PBE gives Hf₃Si₃N₈ (Imm2) (remark: doubtful: it includes the strain energy of another functional's geometry) a formation energy of -1.0 eV/atom.